Simulation summary

According to DFT (r2SCAN), monoclinic HfPt (space group P21/m, no. 11) has a Pt-site bond length averaged over the 9 nearest neighbours of 2.830 Å.